Computed values

| Crystal | System | Theory | Remark | ΔE_seg (bulk Si → interface) [eV] | E_interface − E_bulk(C54-TiSi2) of the dopant [eV] | E_bulk(C54-TiSi2) − E_bulk(Si) of the dopant [eV] | Schottky barrier height change for electrons relative to the clean interface [eV] |
|---|---|---|---|---|---|---|---|
| Ge substituting for Si at the C54-TiSi2(111)/Si(001) interface | 1.12×10¹⁴/cm² | r2SCAN | an idealized interface; this method failed its lab check | -0.02 | -0.32 | 0.29 | -0.01 |